Simulation summary

compound & case & functional & remark & result \\
\hline
the gas-phase reaction [Ag(Me-amd)]2 → 2 Ag(Me-amd) & Me-amd: N,N'-dimethylacetamidinato & a collision-limit estimate on ωB97M(2)//PBE0-D3(BJ) & not checked against measurements & upper bound on log10(k∞/s⁻¹) at 400 °C -2.8 \\
the gas-phase reaction Al(SiCl3)Cl2 → AlCl2 + SiCl3 & - & a collision-limit estimate on PBE0-D3(BJ) & not checked against measurements & upper bound on log10(k∞/s⁻¹) at 200 °C -11.8; upper bound on log10(k∞/s⁻¹) at 300 °C -6.4; upper bound on log10(k∞/s⁻¹) at 400 °C -2.6 \\
gas-phase reaction VO(OiPr)3 → VO(OiPr)2 + OiPr & - & a collision-limit estimate on r2SCAN-D4//PBE0-D3(BJ) & not checked against measurements & upper bound on log10(k∞/s⁻¹) at 200 °C -20.2; upper bound on log10(k∞/s⁻¹) at 300 °C -12.9; upper bound on log10(k∞/s⁻¹) at 400 °C -7.7 \\
gas-phase reaction ReCp(C2Me2)(CO)2 → ReCp(C2Me2)(CO) + CO & C2Me2: 2-butyne & a collision-limit estimate on PBE0-D3(BJ) & not checked against measurements & upper bound on log10(k∞/s⁻¹) at 200 °C 0.5 \\
the gas-phase reaction [InMeCl2]2 → 2 InMeCl2 & - & a collision-limit estimate on r2SCAN-D4//PBE0-D3(BJ) & not checked against measurements & upper bound on log10(k∞/s⁻¹) at 200 °C 4.6; upper bound on log10(k∞/s⁻¹) at 300 °C 7.2; upper bound on log10(k∞/s⁻¹) at 400 °C 9.0 \\